{"formula": "Ti2Ni-type Hf2Co", "case": "no spin", "xc": "r2SCAN", "ρ_calc [g/cm^3]": 12.91, "energy of cohesion [eV/atom]": 6.01, "DOS at E_F [per eV per atom]": 0.802}
{"formula": "laurite (RuS2)", "experimental value": "density = 6.248 g/cm³ (pyrite, 298 K, X-ray diffraction), cohesive energy = 4.88 eV per atom", "xc": "r2SCAN", "ρ_calc [g/cm^3]": 6.14, "energy of cohesion [eV/atom]": 4.77}
{"formula": "TlB6", "sg": "Pm-3m", "xc": "r2SCAN", "ρ_calc [g/cm^3]": 5.86, "decomposition energy (negative if stable) [meV per atom]": 246, "energy of cohesion [eV/atom]": 5.36, "DOS at E_F [per eV per atom]": 0.41}
{"formula": "Na3Sb2Te3", "sg": "#146", "case": "no spin", "xc": "r2SCAN+rVV10", "ρ_calc [g/cm^3]": 4.23, "energy of cohesion [eV/atom]": 2.61}
{"formula": "BiRuI", "sg": "P21/m", "xc": "r2SCAN", "ρ_calc [g/cm^3]": 8.69, "decomposition energy (negative if stable) [meV per atom]": 355, "energy of cohesion [eV/atom]": 3.17}
{"formula": "LaBe2H7", "sg": "#8", "xc": "r2SCAN", "ρ_calc [g/cm^3]": 3.14, "energy of cohesion [eV/atom]": 3.12}
{"formula": "LuNi", "sg": "#63", "xc": "r2SCAN", "ρ_calc [g/cm^3]": 10.54, "energy of cohesion [eV/atom]": 4.94, "DOS at E_F [per eV per atom]": 0.63}
{"formula": "La2Ni3Cu14", "sg": "#166", "xc": "r2SCAN", "ρ_calc [g/cm^3]": 8.55, "decomposition energy (negative if stable) [meV per atom]": 13, "energy of cohesion [eV/atom]": 4.14, "DOS at E_F [per eV per atom]": 0.35}